Calculated properties

With r²SCAN with HSE06 band edges, we obtain for a Zr-for-La substitution (Zr<sub>La</sub>) in rhombohedral lanthanum aluminate (remark: such peaks were too low in GaN; this method missed its lab check on levels) an emission peak if radiative (hole capture at charge 0) of 3.32 eV. Calculations on an Ag-for-B substitution (Ag<sub>B</sub>) in c-boron nitride with r²SCAN with HSE06 band edges + a polaron self-interaction correction (remark: such peaks were too low in GaN) yield an emission peak if radiative (electron capture at charge -1) of 1.34 eV. Calculations on Ru on Dy's site in Dy2O3 [Ia-3] (on the 8a site with 6 O neighbours at a mean 2.28 Å) with r²SCAN with HSE06 band edges (remark: such peaks were too low in GaN) yield an emission peak if radiative (hole capture at charge 0) of 2.23 eV. With r²SCAN with HSE06 band edges, we obtain for a Bi-for-Li substitution (Bi<sub>Li</sub>) in ferroelectric lithium tantalate (remark: an unsure finite-size correction; such peaks were too low in GaN) an emission peak if radiative (electron capture at charge +4) of 2.39 eV. With r²SCAN with HSE06 band edges, we obtain for interstitial Pd in ferroelectric LiNbO3 [R3c] (remark: a lower state may be missing; an unsure finite-size correction; a charge may not be stable; the guest may have taken a host atom's site; such peaks were too low in GaN) an emission peak if radiative (electron capture at charge +4) of 1.47 eV. Calculations on a Pd-for-Al substitution (Pd<sub>Al</sub>) in ordered AlSb<sub>0.5</sub>As<sub>0.5</sub> [P-4m2] (ordered phase of the alloy) with r²SCAN+rVV10 with HSE06 band edges (remark: such peaks were too low in GaN) yield an emission peak if radiative (hole capture at charge -1) of 0.69 eV. With r²SCAN+rVV10 with HSE06 band edges, we obtain for a Ru-for-Al substitution (Ru<sub>Al</sub>) in ordered AlSb<sub>0.75</sub>As<sub>0.25</sub> [P-43m] (ordered phase of the alloy) (remark: such peaks were too low in GaN) an emission peak if radiative (electron capture at charge +1) of 0.73 eV.